First-principles data

Pt/Re/Ru(0001) under −0.2% strain at 190 °C
functional: RPBE harmonic vibrations
ν(M–CO) of atop CO: 449 cm⁻¹
C–O stretching frequency of atop CO: 2064 cm⁻¹

CsAcO2 in P-3m1, trigonal
functional: HSE06
calculated E_g: 2.49 eV

silicon grown at 750 °C under a hydrogen partial pressure of 10^0 bar with indium and tin concentrations of 10^18.7 and 10^20 cm⁻³ respectively
functional: VASP (PBEsol with hybrid band edges)
remark: in holes, at the solubility limit
log10 of the maximum achievable doping in cm⁻³: 15.24

LiYTe2 in I-42d, tetragonal
functional: r²SCAN+rVV10
volumetric mass density: 3.99 g/cm^3
cohesion energy: 4.01 eV per atom

LuFe2Si2 in I4/mmm, tetragonal
functional: r²SCAN
ΔH_f: -0.56 eV per atom

LaAuO2 in R-3m, rhombohedral
functional: r²SCAN+rVV10
volumetric mass density: 7.97 g/cm^3
energy above the convex hull of competing phases: 105 meV atom⁻¹
cohesion energy: 5.80 eV per atom

NaSbF4 in Cmm2
functional: r²SCAN
ΔH_f: -2.59 eV per atom

GaP with Zn impurities at 10^18.8 cm⁻³, grown at 900 °C under conditions corresponding to 0 on a scale from anion-poor (0) to anion-rich (1)
functional: VASP (PBEsol)
log10 of the free hole concentration p in cm⁻³: 18.80
acceptor energy level: 0.0404 eV
log10 of the compensating charge density in cm⁻³: 12.41
μ − μ_sat: -0.404 eV

Na2CoIrS4 in P2/m, monoclinic
functional: r²SCAN+rVV10
magnetic moment: 0.00 μB/atom

Ru Σ7(21-30) with B and Be
functional: VASP (PBEsol)
W_sep: 5.86 J/m2
solute segregation energy ΔE_seg: -2.18 eV per solute
embrittlement energy: -0.110 eV per solute

HF in the presence of O=C(O)C(F)Cl at 20000 Pa and 245 °C
functional: B3LYP-D3(BJ) saddle energies with OrbMol vibrations in Eyring rates
remark: the pressure is the additive's, beside 1,000 Pa of HF
fraction of the nitride etch rate due to the additive: 0.98
log10 etch rate (nitride, nm/min): -1.28
log10 of the nitride selectivity: 4.49

Na4Lu3ScO8 in C2
functional: r²SCAN
volumetric mass density: 6.59 g/cm^3
energy above the convex hull of competing phases: 13 meV atom⁻¹
cohesion energy: 5.82 eV per atom